Simulation summary

| compound | symmetry | method | energy of formation [eV/atom] |
|---|---|---|---|
| SrPbTi₂O₆ | P4mm | r2SCAN | -3.03 |